DFT results

At the MS2 level, VMnSb2Br2 [Pm] (at the lattice parameters of MnVAs2Br2) shows an electronic density of states near the Fermi level (within about 0.2 eV) of 0.420 states/eV per atom, a spin polarization ratio near the Fermi energy of -12.58 % and a maximum site-projected spin moment of 1.349 Bohr magnetons.
According to optB88-vdW, MoNbO5 [I4mm] (at 5 GPa) has an electronic density of states near the Fermi level (within about 0.2 eV) of 0.279 states/eV per atom.
At the GGA-PBE level, AgBPb [P63/mmc] shows an electronic density of states near the Fermi level (within about 0.2 eV) of 0.215 states/eV per atom.
At the r²SCAN level, C15 Cr2Nb [Fd-3m] shows an electronic density of states near the Fermi level (within about 0.2 eV) of 0.924 states/eV per atom.
At the r²SCAN level, MoVS4 [P-6m2] shows an electronic density of states near the Fermi level (within about 0.2 eV) of 0.129 states/eV per atom, a spin polarization ratio near the Fermi energy of -54.07 % and a maximum site-projected spin moment of 0.978 Bohr magnetons.
At the r²SCAN level, CoSe (cobalt(II) selenide) [P63/mmc] (at 2 GPa) shows an electronic density of states near the Fermi level (within about 0.2 eV) of 0.759 states/eV per atom and a mean Fermi speed of 2.960 10⁵ m/s.
At the LDA (VWN) level, Ag5V4 [I4/mmm] shows an electronic density of states near the Fermi level (within about 0.2 eV) of 0.651 states/eV per atom.
According to LDA (VWN), ZrS (zirconium monosulfide) [P63/mmc] (at the lattice parameters of TiS) has an electronic density of states near the Fermi level (within about 0.2 eV) of 0.398 states/eV per atom and a mean Fermi speed of 4.560 10⁵ m/s.
According to r2SCAN+rVV10, Ti2SiGe [C2/m] ((010) plane strained biaxially by -3.6%) has an electronic density of states near the Fermi level (within about 0.2 eV) of 0.437 states/eV per atom.
At the GGA-PBEsol level, NbHfCN [R3m] (at the lattice parameters of HfWCN) shows an electronic density of states near the Fermi level (within about 0.2 eV) of 0.313 states/eV per atom and a mean Fermi speed of 7.081 10⁵ m/s.
According to vdW-DF, Sn3Ag2 [P-3m1] (uniaxially strained by -3% along [11-20], zero transverse strain) has an electronic density of states near the Fermi level (within about 0.2 eV) of 0.433 states/eV per atom.
According to LAK, MoTiN2 [P4/mmm] has an electronic density of states near the Fermi level (within about 0.2 eV) of 0.550 states/eV per atom and a mean Fermi speed of 5.444 10⁵ m/s.
At the r²SCAN level, CuGeSb2Se5 [P3m1] shows an electronic density of states near the Fermi level (within about 0.2 eV) of 0.442 states/eV per atom.
According to r²SCAN, GeScSbSe2Te2 [I-4m2] (remark: doubtful) has an electronic density of states near the Fermi level (within about 0.2 eV) of 0.103 states/eV per atom.
According to r2SCAN+rVV10, ScBP2 [P-3m1] (at 2.5 GPa) has an electronic density of states near the Fermi level (within about 0.2 eV) of 0.236 states/eV per atom.
According to GFN1-xTB (tight binding), a 2D slab of W2NbS6 (uniaxial Δa/a0 = +2.4% at fixed transverse dimensions, with a the shortest lattice vector) has an electronic density of states near the Fermi level (within about 0.2 eV) of 0.606 states/eV per atom, a total energy per atom referenced to zero strain of 4.508 meV atom⁻¹ and a 2D uniaxial stress σ (positive in tension) of 2.034 N/m.